Calculated properties

Within RPBE//r²SCAN+rVV10, the reaction OH(surface) + 1/2 Br2(g) → Br(surface) + 1/2 O2(g) + 1/2 H2(g) on hydroxylated bixbyite In2O3(111) [3.4 bridging OH nm⁻², 1.1 OH nm⁻² → Br] (1.78 nm² slab cell) (remark: not checked against measurements) is found to have a mean reaction energy (from zero up to this coverage) of 0.86 eV.
surface-bound SiHCl on PtSi (011) in the b < a < c axis setting, Si-terminated was studied in rev-vdW-DF2, where its shortest bond from adsorbate Si to surface Si equals 2.44 Å, its shortest bond from adsorbate Si to surface Pt equals 2.47 Å, its Si-H bond length within the adsorbate equals 1.50 Å and its Si-Cl bond length within the adsorbate equals 2.11 Å.
Within ωB97M-V//r²SCAN+rVV10, tetraisopropoxohafnium adsorbed on a full inhibitor layer of bis(dimethylamino)dimethylsilane (bound by SiMe2(NMe2)2 + H* → SiC4H12N* + C2H7N; 2.1 per nm²), less one molecule per cell, on a-SiO2 slab with 4.1 surface OH per nm² (in-plane cell area 1.45 nm²) (remark: not checked against measurements; crowded by its periodic images; one patch of a glass that a learned potential made; the reference layer relaxed to a lower form; the slab has a lower form) is found to have a molecular adsorption energy (negative if bound) of -1.32 eV.
Within DFT-r2SCAN, the N-for-O substitution in amorphous In-Ga oxide with 3 In to every 1 Ga (charge +1, as N bonded to an O, with O bonded to Ga at 2.01 Å, In at 2.15 Å, and N bonded to Ga at 1.92 Å, Ga at 2.05 Å, In at 2.22 Å) (remark: a learned potential made the glass) is found to have a O-N bond length of 1.507 Å, a highest harmonic wavenumber of the defect's atoms, with the host held of 811 cm-1, a Bader charge of that O of -0.90 e and a Bader charge of that N of -0.92 e.
An O atom (neighbours Ga at 1.89 Å (which has 4 O), Ga at 1.91 Å (4 O), Ga at 1.96 Å (5 O); 2.47 Å from the defect) at an O vacancy (charge +2; the missing O was bonded to 3 Ga; nearest metals Ga at 2.2 Å, Ga at 2.2 Å, Ga at 2.8 Å, Ga at 3.3 Å and Zn at 3.4 Å) in amorphous Ga-Zn oxide (Ga:Zn = 2:1) was studied in HSE06 ΔSCF on r²SCAN geometries (remark: not checked against measurements; a learned potential made the glass; includes a lasting rearrangement of the glass; without the cell's charged background, about 0.2 eV higher per unit of positive charge), where its core-level O 1s binding-energy shift (relative to its element's mean in the defect-free film) equals 0.21 eV.
Within DFT-PBEsol, Sb:Hf0.5Zr0.5O2 in the antipolar Pbca phase, 12.5 cation% Sb, with compensating V_O on 3.12% of O sites (stress-free, Hf14Zr14Sb4O62 SQS supercell, one configuration) (remark: not checked against measurements) is found to have an energy relative to the polar Pca21 phase of 13.6 meV per formula unit.
P42/nmc-phase Hf0.5Zr0.5O2 whose cation sites are 9.38% Pb and whose O sites are 4.69% vacant, the vacancies compensating the dopant (stress-free, Zr15Hf14Pb3O61 SQS supercell, one configuration) was studied in DFT (LDA) (remark: the same calculation in r2SCAN+rVV10 missed its lab check; the tetragonal cell is distorted, and is tetragonal only on average), where its energy relative to the polar Pca21 phase equals -26.2 meV per formula unit.
A Ga atom (neighbours O at 1.82, 1.82 and 1.87 Å; nearest metal Zn at 2.71 Å; 1.87 Å from the defect) at an O vacancy (charge +1; the missing O was bonded to 2 Ga and 1 Zn; nearest metals Ga at 1.9 Å, Zn at 2.2 Å, Ga at 2.9 Å, Ga at 3.0 Å and Ga at 3.6 Å) in amorphous Ga-Zn oxide (Ga:Zn = 1:1) was studied in HSE06 on r²SCAN geometries (remark: not checked against measurements; a learned potential made the glass; this method's Ga and In couplings were 30 to 70% too small in two measured radicals; the isotropic part lacks core polarization; this form is never the stable one in HSE06), where its isotropic ⁶⁹Ga hyperfine coupling equals 812 MHz, its principal ⁶⁹Ga hyperfine value (smallest in size) equals 753 MHz, its principal ⁶⁹Ga hyperfine value (middle in size) equals 755 MHz and its principal ⁶⁹Ga hyperfine value (largest in size) equals 927 MHz.
H interstitial near the o-Hf0.5Zr0.5O2(100)/a-SiO2 interface (2.7 Å from interface 2 in a-SiO2, bonded to 1 O for q = +1 and to 1 Si + 1 Zr for q = -1) was studied in DFT-r2SCAN (remark: one site in one model; its depth differs with its charge; the same calculation in HSE06 missed its lab check), where its transition level above valence band of orthorhombic Hf0.5Zr0.5O2 (+1/-1) equals 3.61 eV.
interstitially incorporated Sn in amorphous Ta2N (atom relaxed after insertion at the largest voids, unweighted mean over sites) was studied in RPBE on r²SCAN geometries (remark: not checked against measurements; a learned potential made the glass; the glass settled further at some sites), where its solution energy (against bulk Sn) equals 1.16 eV.
Within harmonic transition-state theory on RPBE//rev-vdW-DF2, the reaction Ru(tmm)(CO)3* + O* → Ru(tmm)(CO)2* + CO2* on Ru(0001) (tmm: trimethylenemethane) (remark: only an estimate, as no saddle converged) is found to have a log10 of the forward rate constant in s⁻¹ (200 °C, per site at unit coverages) of -3.9, a log10 of the forward rate constant in s⁻¹ (300 °C, per site at unit coverages) of -1.0, a log10 of the forward rate constant in s⁻¹ (400 °C, per site at unit coverages) of 1.0 and a log10 of the backward rate constant in s⁻¹ (300 °C, per site at unit coverages) of 3.9.
A surface Mo atom (bonded to 10 Mo, and to O of the adsorbate; level with the adsorbate-free surface's top heavy atom; one of 2 alike) beside intact adsorbed acetone on clean (110) surface of molybdenum (adsorbed at an areal density of 0.89/nm²) was studied in r²SCAN+rVV10, where its shortest bond length Mo-Mo equals 2.63 Å, its longest bond length Mo-Mo equals 3.18 Å and its bond length Mo-O (to the adsorbate) equals 2.14 Å.
Within r²SCAN+rVV10, a coherent epitaxial Co layer on the clean WC(0001) surface with W as the outermost substrate layer is found to have a biaxial misfit strain (positive if stretched) (against its own hcp (0001)) of 18.0 %.
Within rev-vdW-DF2//r²SCAN+rVV10, the reaction SiH3CH3(g) + H* → SiH2CH3* + H2(g) (exchange with a surface group; the two bonds swap partners) at a surface Ge atom next to Si on H-covered Si(001)-2×1 (2.36 nm² cell) (remark: not checked against measurements; a state may be no true minimum) is found to have a reverse barrier (from the adsorbed products) of 2.01 eV.
A surface Ni atom (bonded to H and 4 Si, and to Si of the adsorbate; 0.2 Å above the adsorbate-free surface's top heavy atom) beside reacted trisilylamine (split into H7NSi3 (on Ni and Si), H (on Si) and H (on Ni)) on clean (010)-oriented NiSi surface (Pnma convention, b shorter than a and c) (adsorbed at an areal density of 0.89/nm²) was studied in RPBE ΔSCF on r²SCAN+rVV10 geometries (remark: its lab check passed, but had no case like this; the thin slab distorts; the surface is metastable, as it has a lower form; other products may be lower), where its core-level Ni 2p3/2 binding-energy shift (relative to the substrate's own line) equals 0.08 eV.
An In atom (bonded to 4 O; 3.06 Å from the defect) at an O vacancy holding one H (charge +1; as H on metal; the missing O was bonded to 3 In and 1 Ga; nearest metals In at 2.1 Å, Ga at 2.2 Å, In at 2.3 Å, In at 2.7 Å and Zn at 3.0 Å) in amorphous In-Ga-Zn oxide (In:Ga:Zn = 4:1:1) was studied in HSE06 on r²SCAN geometries (remark: such values missed their lab check, which had only other elements; a learned potential made the glass), where its quadrupole coupling C_Q of ¹¹⁵In equals 97 MHz.